Computed values

According to r²SCAN, Be on Si's site next to interstitial F in 4H-SiC in P63mc (4H polytype, charge 0, Cs symmetry, atom: the defect's Be, with 1 F and 2 C as neighbours) has a maximum eigenvalue of the atom's 3×3 on-site Hessian block (all other atoms frozen) of 21.6 eV/Å², an on-site force constant along the intermediate principal axis (all other atoms fixed) of 19.6 eV/Å² and a smallest eigenvalue of the on-site force-constant matrix with all other atoms held fixed of 4.57 eV/Å².